Crystal; Symmetry; System; Method; Density of states within about 0.2 eV of the Fermi level [states/eV per atom]
Mg₃La₃IrPd₂(101̄0) surface; P6̄2m, hexagonal; 6.5 Å film; vdW-DF-C09; 0.732